SrInP in Pnma, (100) surface, 14.8 Å film by PBEsol → density of states within about 0.2 eV of the Fermi level 0.419 states/eV per atom
ZnHgSe$_{2}$(110) surface in I$\bar{4}$2d, No. 122, 10.4 Å film by N12-SX → theoretical band gap 1.8 eV